Computed values

Task: estimate the r2SCAN on HSE06 geometries result for a defect pair of a substitutional N impurity at the O site and a substitutional Sc impurity at the Hf site (N_O–Sc_Hf) in ferroelectric orthorhombic HfO2 (charge +1, spin 1/2, on the O site with 3 Hf at a mean 2.10 Å, about C1 symmetry, nucleus: O with 1 N at 1.39 Å, 2 Hf at 2.20 to 2.41 Å and 1 Sc at 2.27 Å, 1.39 Å from the atom with the most spin) (remark: the electron may be partly the host's own).
Answer: quadrupole coupling eQVzz/h of ¹⁷O -11.3 MHz and net spin on the atom (in its Voronoi cell) 0.123 electrons

Task: estimate the harmonic transition-state theory on optB88-vdW//rev-vdW-DF2 result for scission of surface-bound CH3NC(CH3)(O)NCH3 into surface-bound CH3NC(CH3)O and CH3N on Cu(111) (remark: the same calculation in rev-vdW-DF2 missed its lab check on barriers).
Answer: log10 of the forward rate constant in s⁻¹ (200 °C) 10.7, log10 of the forward rate constant in s⁻¹ (300 °C) 11.2, log10 of the forward rate constant in s⁻¹ (400 °C) 11.6 and log10 of the backward rate constant in s⁻¹ (300 °C, per site at unit coverages) -3.8

Task: estimate the HSE06 on r2SCAN geometries result for a Zn atom (bonded to 4 O; 3.85 Å from the defect) at interstitial H (charge -1; as a hydroxyl; nearest metals Zn at 2.5 Å, Zn at 2.5 Å, Zn at 2.5 Å, Zn at 2.8 Å and Ga at 3.2 Å) in a-InGaZnO (In:Ga:Zn = 1:1:4) (remark: such values missed their lab check; a learned potential made the glass; it may ionize in a larger cell; metals trap two of the electrons, and in HSE06 such forms are almost never as stable as charge +1).
Answer: quadrupole coupling C_Q of ⁶⁷Zn 21.2 MHz

Task: estimate the hybrid DFT (HSE06) result for vanadium (V, which isn't a vacancy) on Ge's site in rutile GeO2 [P42/mnm] (in its lowest form at each charge) (remark: not checked against measurements).
Answer: relaxation volume (charge +1, Fermi level at the valence band top) 1.4 Å³, relaxation volume (charge +1, Fermi level at the conduction band bottom) 9.9 Å³, slope of the formation energy with tensile biaxial strain in the (001) plane (charge +1, Fermi level at the valence band top) -47 meV/% and slope of the formation energy with tensile strain under uniaxial stress along [100] (charge +1, Fermi level at the valence band top) -13 meV/%

Task: estimate the r2SCAN ΔSCF on HSE06 geometries result for a Si atom (bonded to 2 O at 1.59 to 1.60 Å and 2 N at 1.65 to 1.83 Å; 2.8 Å from the defect's centre; 3.9 Å into the amorphous Si2N2O from the interface) at an O vacancy (charge +2; 2.8 Å into the amorphous Si2N2O from the interface) in a stack of Si2N2O on Si(001) (remark: atoms' shifts narrowly missed their lab check; one small model of the interface; the frozen core made Si's shifts 12% too large in test molecules; includes this model's interface dipole).
Answer: core-level Si 2p binding-energy shift (relative to the mean line inside the Si without the defect) 4.33 eV

Q: What does r2SCAN+rVV10 give for the reaction Si-H* + Ti(NMe2)4 → Si-Ti(NMe2)3* + HNMe2 (ligand exchange on a hydrogen-ended surface) on Si(111) with a monolayer of hydrogen (one H bound to each top Si) (1.15 nm² cell)?
A: The zero-point correction to the adsorption energy before reaction is 0.00 eV and the zero-point correction to the reaction energy (from the separated reactants to the separated products) is 0.09 eV.

Task: estimate the binary-encounter-Bethe (BEB) theory on G0W0 levels//ωB97X-D3(BJ) result for gaseous Ga(NEt2) (name: (diethylamido)gallium) (remark: not checked against measurements).
Answer: total electron-impact ionization cross section at 10 eV 0.711 Å², total electron-impact ionization cross section at 12 eV 1.47 Å², total electron-impact ionization cross section at 15 eV 3.33 Å², total electron-impact ionization cross section at 20 eV 7.23 Å², total electron-impact ionization cross section at 30 eV 12.7 Å² and total electron-impact ionization cross section at 50 eV 17.1 Å²

Q: What does hybrid DFT (HSE06) give for a defect pair of a substitutional C impurity at the O site and a substitutional Mg impurity at the Al site (C_O–Mg_Al) in α-Al2O3 (charge -1, spin 1, about C1 symmetry, nucleus: Al with 5 O at 1.87 to 2.01 Å and 1 C at 1.90 Å, 1.9 Å from the atom with the most spin) (remark: the isotropic part lacks core polarization)?
A: The principal ²⁷Al hyperfine value (smallest in size) is -23.7 MHz, the principal ²⁷Al hyperfine value (middle in size) is -27.3 MHz and the principal ²⁷Al hyperfine value (largest in size) is -28.5 MHz.

Q: What does r2SCAN+rVV10 give for the band of the C-H stretch of CH bonded to two C and Pt (the lower in wavenumber of 2 such; one mode per cell) at the reacting site after the step Pt(MeCp)Me3 → Pt(MeCp)Me2* + Me* on Ru(0001), with a quarter layer of O in hcp hollows (2×2) (1.0 nm² cell) (remark: not checked against measurements; the product may have lower forms)?
A: The infrared intensity (per cell, field normal to the surface) is 0.5 km/mol.

Task: estimate the DFT (r2SCAN) result for a Zn atom (bonded to 4 O; 3.15 Å from the defect) at an O vacancy (charge +2; the missing O was bonded to 1 In and 2 Ga; nearest metals In at 2.2 Å, Ga at 2.4 Å, Ga at 2.8 Å, Ga at 2.9 Å and Zn at 3.0 Å) in amorphous In-Ga-Zn oxide (In:Ga:Zn = 1:3:2) (remark: not checked against measurements; a learned potential made the glass; without the cell's charged background, about 0.2 eV higher per unit of positive charge; with the core hole its sign may differ).
Answer: initial-state Zn 1s binding-energy shift (relative to its element's mean in the defect-free film) -0.09 eV and initial-state Zn 1s binding-energy shift (relative to the same atom without the defect) 0.01 eV

Q: What does LAK on r2SCAN geometries give for a Ga atom (bonded to 5 O; 3.85 Å from the defect) at an O vacancy (charge +2; the missing O was bonded to 2 In and 1 Ga; nearest metals Ga at 2.1 Å, In at 2.2 Å, In at 2.4 Å, Ga at 2.9 Å and Ga at 3.4 Å) in non-crystalline In-Ga oxide of metal composition In:Ga = 1:2 (remark: such values missed their lab check; a learned potential made the glass)?
A: The quadrupole coupling C_Q of ⁷¹Ga is -21.1 MHz.

Q: What does HISS give for O vacancy with added F near the amorphous HfO2/amorphous Al2O3 interface (1.9 Å into the amorphous HfO2 from interface 1) (remark: one site in one model; a nearby site is lower; a lower state of another sort isn't counted; the same calculation in HSE06 missed its lab check)?
A: The transition level above valence band of amorphous HfO2 (+1/-1) is 5.13 eV.